Simulation summary

We ran r²SCAN-D4//ωB97X-D3(BJ) on the gas-phase dissociative ionization e⁻ + InMe2(nPr) → InMe2 + nPr⁺ (rearranged) + 2 e⁻ (remark: not checked against measurements) and found that its thermochemical threshold energy at 0 K is 9.47 eV.
We ran B2GP-PLYP-D3(BJ)//ωB97X-D3(BJ) on fragmentation of a free AsBr molecule into As⁺ + Br⁻ by inelastic electron scattering (remark: not checked against measurements; an atom's spin-orbit lowering may be too small) and found that its thermochemical threshold energy at 0 K is 9.04 eV.
When the gas-phase dissociative ionization e⁻ + 4-ClC6H4NH2 → C6H4Cl⁺ (SMILES Clc1cc[c]cc1) + NH2 + 2 e⁻ (parent molecule: 4-chloroaniline) is calculated with PBE0-D3(BJ)//ωB97X-D3(BJ), the thermochemical threshold energy at 0 K is 12.96 eV.
We ran CCSD(T)//ωB97X-D3(BJ) on the gas-phase DI channel e⁻ + IrO2Cl2 → 2e⁻ + IrO2Cl⁺ + Cl (remark: not checked against measurements; some of this molecule's thresholds have a large triples correction) and found that its thermochemical threshold energy at 0 K is 11.52 eV.
We ran ωB97M-V//ωB97X-D3(BJ) on the gas-phase dissociative electron attachment e⁻ + Et2S2 → CH3CH2SSCH2⁻ + CH3 (parent molecule: diethyl disulfide) (remark: not checked against measurements) and found that its thermochemical threshold energy at 0 K is 2.08 eV.
We ran PBE0-D3(BJ)//ωB97X-D3(BJ) on the gas-phase ion-pair formation e⁻ + Mo(NtBu)(OH) → Mo(NtBu)⁺ + OH⁻ + e⁻ (remark: not checked against measurements) and found that its thermochemical threshold energy at 0 K is 9.29 eV.
We ran r²SCAN-D4//ωB97X-D3(BJ) on the gas-phase dissociative ionization e⁻ + NiCp → Ni + Cp⁺ + 2 e⁻ (remark: not checked against measurements; an electronic state is unsure) and found that its thermochemical threshold energy at 0 K is 10.95 eV.
We ran ωB97M-V//ωB97X-D3(BJ) on the gas-phase dissociative ionization e⁻ + SiCl2(PMe3) → SiCl(PMe3) + Cl⁺ + 2 e⁻ (remark: not checked against measurements) and found that its thermochemical threshold energy at 0 K is 17.31 eV.
When the gas-phase DEA pathway of Fe(C2H4)(CO)4 with Fe(C2H4)(CO)3⁻ as the ionic fragment and CO as the neutral fragment is calculated with r²SCAN-D4//ωB97X-D3(BJ) (remark: not checked against measurements; the double hybrid and the other functionals disagree), the thermochemical threshold energy at 0 K is -0.58 eV.
When the gas-phase dissociative electron attachment e⁻ + Al(SiMe3)Cl → Al(SiMe3) + Cl⁻ is calculated with CCSD(T)//ωB97X-D3(BJ) (remark: not checked against measurements), the thermochemical threshold energy at 0 K is 0.43 eV.
When the gas-phase dissociative ionization e⁻ + Co(CO)(NO)(SMe2) → Co(NO)(SMe2)⁺ + CO + 2 e⁻ is calculated with r²SCAN-D4//ωB97X-D3(BJ) (remark: not checked against measurements; a ground state's spin is unsure), the thermochemical threshold energy at 0 K is 8.28 eV.
We ran ωB97M-V//ωB97X-D3(BJ) on the gas-phase ion-pair formation e⁻ + InH3(PMe3) → InH3⁻ + PMe3⁺ + e⁻ (remark: not checked against measurements) and found that its thermochemical threshold energy at 0 K is 8.11 eV.